{"compound": "hydroxylated α-cristobalite SiO₂(101) (single silanols, 4.9 OH/nm²)", "system": "gain peak (mostly the antisymmetric C-H stretch of CH3 bonded to O) in the infrared difference spectrum (after less before, reacting groups only, field normal to the surface, 20 cm-1 line width) of the step O-H* + Si(nPr)(OMe)3 → O-Si(OMe)3* + C3H8, 1.6 nm² cell", "method": "r²SCAN+rVV10", "remark": "not checked against measurements; the product may have lower forms", "infrared intensity gained (per cell, as that of one line of the same height) [km/mol]": 23}
{"compound": "clean Mo(110)", "system": "gain peak (mostly the wag of CH2 bonded to C and two Mo) in the infrared difference spectrum (after less before, reacting groups only, field normal to the surface, 20 cm-1 line width) of the step Et* → CH2=CH2* + H* (earlier: Et is adsorbed alone), 1.1 nm² cell", "method": "r²SCAN+rVV10", "remark": "not checked against measurements; the product may have lower forms", "infrared intensity gained (per cell, as that of one line of the same height) [km/mol]": 3.4}
{"compound": "bare buckled-dimer Ge(100)-p(2×2) surface", "system": "gain peak (mostly the symmetric C-H stretch of CH3 bonded to N; the higher in wavenumber of 2 such) in the infrared difference spectrum (after less before, reacting groups only, field normal to the surface, 20 cm-1 line width) of the step Hf(NEtMe)4 → Hf(NEtMe)3* + NEtMe*, 1.3 nm² cell", "method": "r²SCAN+rVV10", "remark": "not checked against measurements; the product may have lower forms", "infrared intensity gained (per cell, as that of one line of the same height) [km/mol]": 28}
{"compound": "β-Si₃N₄(101̄0) surface terminated with 4.5 NH₂ and 4.5 NH per nm²", "system": "gain peak (mostly the antisymmetric C-H stretch of CH3 bonded to Si) in the infrared difference spectrum (after less before, reacting groups only, field normal to the surface, 20 cm-1 line width) of the step N-H* + SiMe3(NMe2) → N-SiMe3* + HNMe2, 1.3 nm² cell", "method": "r²SCAN+rVV10", "remark": "not checked against measurements; the product may have lower forms", "infrared intensity gained (per cell, as that of one line of the same height) [km/mol]": 15}